Sn5Li13 in #164 (crystal structure from r2SCAN) was studied in r2SCAN, where its resistivity–mean free path product for transport along a, constant-λ approximation equals 21.0 ×10⁻¹⁶ Ω m², its product of bulk resistivity and electron mean free path for current along c, with constant mean free path equals 45.0 ×10⁻¹⁶ Ω m² and its ρλ (constant λ, from direction-averaged σ) equals 25.5 ×10⁻¹⁶ Ω m².
CuY2Ge6 in #38 (after r2SCAN structural relaxation, unit cell with b < a < c) was studied in PBEsol, where its resistivity–mean free path product for transport along a, constant-λ approximation equals 21.2 ×10⁻¹⁶ Ω m², its product of bulk resistivity and electron mean free path for current along b, with constant mean free path equals 20.3 ×10⁻¹⁶ Ω m², its product of bulk resistivity and electron mean free path for current along c, with constant mean free path equals 36.4 ×10⁻¹⁶ Ω m² and its ρλ (constant λ, from direction-averaged σ) equals 24.2 ×10⁻¹⁶ Ω m².
pyrite-type NiAs2 in Pa-3 (r2SCAN structure) was studied in HSE06, where its ρλ at constant λ equals 39.2 ×10⁻¹⁶ Ω m².
Within HSE06, Bi4I in #12 (r2SCAN-relaxed structure, b < c < a) (remark: without dispersion, so weakly bound layers or chains may lie too far apart) is found to have a ρλ (constant λ, from direction-averaged σ) of 65.3 ×10⁻¹⁶ Ω m².